DFT results

DFT (LDA) run on Ga3PAsSb(11-20) surface (P3m1, trigonal), film thickness 8.1 Å finished: E_vac − E_CBM = 4.27 eV
DFT-PBEsol run on Sc2InN3 (Immm), (001) surface, 19.2 Å film finished: E_vac − E_CBM = 3.32 eV
DFT (r2SCAN) run on AlBNAs(11-20) surface (R3m, rhombohedral), film thickness 9.8 Å finished: E_vac − E_CBM = 3.83 eV
hybrid DFT (HSE06) run on HfSSe (P3m1), sheet, 1 layer (remark: doubtful) finished: E_vac − E_CBM = 4.75 eV
r2SCAN+rVV10 run on As2Se3 (C2/m, monoclinic), two-dimensional structure, 1L finished: E_vac − E_CBM = 4.34 eV
DFT (r2SCAN) run on Ga4Te2SeS (Pm), sheet, 2 layers (remark: doubtful) finished: E_vac − E_CBM = 4.15 eV
PBE0@PBE run on SrCa2F6, (110) film, about 10 Å thick ({111} on the underlying cubic axes), with Br for the outermost F finished: E_vac − E_CBM = 2.61 eV
DFT (LDA) run on GeSiO4 (Pmn21), (100) surface, 7.0 Å film finished: E_vac − E_CBM = 6.30 eV
PBE0@PBE run on ordered In0.5Ga0.5Se (P-3m1, trigonal), two-dimensional structure, 2-layer stack finished: E_vac − E_CBM = 4.05 eV
r2SCAN+rVV10+SOC run on fluorite-type SrCl2 (Fm-3m), (111) surface, 4.0 Å film finished: E_vac − E_CBM = 1.81 eV
rev-vdW-DF2 run on PbSnO2 (P4mm, tetragonal), two-dimensional structure, 3-layer stack (remark: doubtful) finished: E_vac − E_CBM = 2.19 eV
hybrid DFT (HSE06) run on Th2CeO6(001) surface (Immm, orthorhombic), film thickness 5.8 Å finished: E_vac − E_CBM = 1.73 eV
PBE0@PBE run on chalcopyrite AgGaS2(110) surface, film thickness 10.0 Å finished: E_vac − E_CBM = 3.64 eV
DFT-PBE run on CuInO2(11-20) surface (R3m, rhombohedral), film thickness 7.0 Å finished: E_vac − E_CBM = 4.56 eV
DFT (r2SCAN) run on In2GaAs3(11-20) surface (P3m1, trigonal), film thickness 8.4 Å finished: E_vac − E_CBM = 3.87 eV
PW91 run on Si2N2O, (110) slab, ca. 9 Å thick, outermost nitrogen exchanged for antimony finished: E_vac − E_CBM = 4.14 eV